DFT results

DFT (r2SCAN) run on AuBaP (P63/mmc) finished: mean atomic volume = 25.8 Å^3/atom